Computed values

- InGa₆AlN₈ (space group P3m1), v_Ga⁰ defect (site 2 of 6), simulation box of 48 atoms: B1WC (remark: doubtful: the moment doesn't fit the electron count, so bands are partly filled on this k-mesh) theoretical widest gap near the Fermi level 0.624 eV, theoretical gap between filled and empty levels 0.000 eV, net spin moment of the cell 2 μB, largest spin moment on one atom 0.449 μB
- YIrGa(001) surface (space group Pnma), 7.7-Å-thick slab: DFT-HSE06 theoretical band gap 0.00 eV
- Pb₃Zr₂TiO₉ (space group Amm2), v_Pb⁰ defect (site 2 of 2), 30-atom cell, chemical potentials of the pure elements: TPSS (remark: doubtful: it includes the strain energy of another functional's geometry) defect formation energy 4.54 eV
- GaAlS₃ (space group Cmc2₁), ultrathin sheet, 1L: PET-OMat-S+D3(BJ) (machine-learned potential) energy of formation -0.94 eV/atom
- V₇Ru(100) surface (space group I4/mmm), 10.5-Å-thick slab: HSE12 density of states within about 0.2 eV of the Fermi level 0.685 states/eV per atom
- TiRuO₃ (space group R3̄), Cᵢ⁰ defect, 40-atom cell, chemical potentials of the pure elements: r²SCAN+D3(BJ) (remark: doubtful: the cell isn't fully relaxed) defect formation energy 4.01 eV
- TiRu5Al4 (space group P4/mmm), neutral Ru-on-Al antisite (site 1 of 2), 40-atom cell, from the pure elements: DFT-HSE06 (remark: doubtful: it includes the strain energy of another functional's geometry) defect formation energy 2.20 eV
- monoclinic Ba₂TiO₄, Sr_Ba defect (6-fold site), 1-in-8 replacement: DFT-r2SCAN theoretical widest gap near the Fermi level 4.780 eV, theoretical gap between filled and empty levels 4.780 eV